Computed values

Compound; System; Method; Remark; Result
Pt(CH₃)₂(CO)₂* → Pt(CH₃)₂(CO)* + CO* on Si-terminated PtSi(011) (lattice parameters b < a < c); -; RPBE//rev-vdW-DF2; it probably has a faster way to split; "reaction barrier measured from the adsorbed reactant 0.62 eV; apparent activation barrier, referenced to the gas-phase reactant 0.42 eV"
elementary step *PO → *O + *P on Mo(321); -; RPBE//rev-vdW-DF2; -; reaction barrier measured from the adsorbed reactant 0.01 eV
reaction Ru(C2H5)Cp(CO)2* → Ru(C2H4)Cp(CO)2* + H* on Ru(0001) precovered with 3.1 C2H5 per nm²; lateral cell area: 1.59 nm²; optB88-vdW//rev-vdW-DF2; "the same calculation in rev-vdW-DF2 missed its lab check on clean surfaces' barriers; the barrier may be too high, as the path starts above the reactants' lowest state"; "reaction barrier measured from the adsorbed reactant 1.07 eV; apparent activation barrier, referenced to the gas-phase reactant -1.68 eV; transition-state energy relative to that on the clean surface, both referenced to the gas phase 0.20 eV"
reaction Rh(MeCp)* → Rh* + (MeCp)* on Rh(111); -; r2SCAN+rVV10//rev-vdW-DF2; "the same calculation in rev-vdW-DF2 missed its lab check; DFT didn't follow the whole path; the slab's lower magnetic state isn't used"; reaction barrier measured from the adsorbed reactant 0.97 eV
I atom transfer from adsorbed SiI₃OH to the Si-terminated (112) surface of tetragonal MoSi₂, leaving SiI₂OH*; -; r2SCAN+rVV10//rev-vdW-DF2; the same calculation in rev-vdW-DF2 missed its lab check; "reaction barrier measured from the adsorbed reactant 0.48 eV; apparent activation barrier, referenced to the gas-phase reactant -0.41 eV"
reaction cyclo[C(CF3)CHC(CF3)OSiHO]* → SiHOC(CF3)(CHC(CF3)(O))* on Ir(211); -; optB88-vdW//rev-vdW-DF2; the same calculation in rev-vdW-DF2 missed its lab check; reaction barrier measured from the adsorbed reactant 0.72 eV
dissociation of adsorbed CH₃C into CH₂C* and H* on Al-terminated RuAl(100); -; r2SCAN+rVV10//rev-vdW-DF2; the same calculation in rev-vdW-DF2 missed its lab check; reaction barrier measured from the adsorbed reactant 0.78 eV
transfer of (CH₃)₃CN from adsorbed Mo((CH₃)₃CN) onto the Si-terminated Mo₅Si₃(110) surface leaving Mo as an adatom; -; r2SCAN+rVV10//rev-vdW-DF2; "the same calculation in rev-vdW-DF2 missed its lab check; the saddle has no imaginary mode on a rigid slab"; reaction barrier measured from the adsorbed reactant 1.63 eV
BHCl₂(ads) → BHCl(ads) + Cl(ads) on the Cu(111) surface; -; rev-vdW-DF2; this method missed its lab check; "reaction barrier measured from the adsorbed reactant 0.22 eV; apparent activation barrier, referenced to the gas-phase reactant -0.45 eV"
dissociation of adsorbed CHNH into adsorbed HCN and H on Mo/N-terminated β-Mo₂N(001); -; RPBE//rev-vdW-DF2; -; reaction barrier measured from the adsorbed reactant 1.14 eV
HF* dissociation to F* and H* on γ-TiAl(110) with Al termination; -; RPBE//rev-vdW-DF2; -; "reaction barrier measured from the adsorbed reactant 0.35 eV; apparent activation barrier, referenced to the gas-phase reactant 0.21 eV"
CH₂C(CH₂)N* decomposition to CH₂CN* + CH₂* on an Ni-terminated δ-Ni₂Si(100) slab with axes labelled so that b < a < c; -; rev-vdW-DF2; this method missed its lab check; reaction barrier measured from the adsorbed reactant 1.36 eV